Calculated properties

| crystal | symmetry | method | remark | enthalpy of formation [eV/atom] |
|---|---|---|---|---|
| Cl1 Cs1 I2 Sn1 | Pmmm | PBEsol | - | -1.22 |
| TaVO5 | Pm | PBE | - | -2.49 |
| C6 Lu2 Mn21 | Fm3̄m | PBE | - | -0.02 |
| orthorhombic perovskite CaCrO₃ | - | PBE+U | - | -2.63 |
| Al2PAs | Pm | r²SCAN | doubtful: it includes the strain energy of another functional's geometry | -0.68 |
| CaSnO3 | P4mm | PBE+D3(BJ) | doubtful: it includes the strain energy of another functional's geometry | -2.19 |
| Bi4 Mg3 Y2 | P4̄3m | r²SCAN | - | -0.49 |
| ordered Ba₀.₅Ca₀.₅HfO₃ | P4/mmm | PBEsol | doubtful: it includes the strain energy of another functional's geometry | -3.41 |
| O7 S1 Zr4 | Pmm2 | r²SCAN | doubtful: it includes the strain energy of another functional's geometry | -3.38 |
| Fe3 O6 Ti1 | R3 | PW91 | doubtful: it includes the strain energy of another functional's geometry | -1.71 |
| ordered W₀.₅Mo₀.₅STe | P6̄m2 | r²SCAN | doubtful: it includes the strain energy of another functional's geometry | -0.53 |
| In1 N5 Sc2 Y2 | Immm | PBE | doubtful: it includes the strain energy of another functional's geometry | -1.33 |
| ordered CoPdSi₀.₅Ge₀.₅ | P6̄m2 | PBEsol | not the ground state | -0.23 |
| InGaAsP | Pmm2 | PBEsol | - | -0.25 |
| Pd4Ni3Cu6Ga | R3 | PBE | - | -0.08 |
| Sr2LaMn3O9 | C2/m | PBE+U | - | -2.67 |